Compound	Symmetry	System	Functional	Remark	Surface energy σ [J/m2]
KTlZnSiTe<sub>4</sub>	I222	(0 1 0)-oriented surface	r2SCAN	-	0.19
Ag<sub>2</sub>CdSiTe<sub>3</sub>S	Cm	(1 1 -2)-oriented surface	r2SCAN+rVV10	-	0.42
trifluorosulfonium tetrafluoroborate ((SF<sub>3</sub>)(BF<sub>4</sub>))	R3	(10-14)-oriented surface	r2SCAN+rVV10	-	0.14
pyrochlore bismuth ruthenate	-	(2 1 1)-oriented surface	r2SCAN	-	1.08
Mo<sub>2</sub>AlSi<sub>3</sub>	P3<sub>1</sub>12	(10-10)-oriented surface	r2SCAN	-	2.34
Ba<sub>2</sub>Te<sub>7</sub>O<sub>16</sub>	C2	(1 1 -2)-oriented surface	r2SCAN	may be polar	0.51
Mo<sub>2</sub>Pt	Cmcm	(1 1 1)-oriented surface	r2SCAN	-	2.31
Mg5Pd5Sb	Pmm2	(113) surface	r2SCAN+rVV10	-	1.18